formula & system & theory & Br-centred 4p character of the orbital holding the additional electron in the structurally relaxed anion [%] & N-centred 2p character of the orbital holding the additional electron in the structurally relaxed anion [%] \\
\hline
gaseous NClBr2 & name: dibromochloroamine & ωB97M-V//ωB97X-D3(BJ) & 89 & 7 \\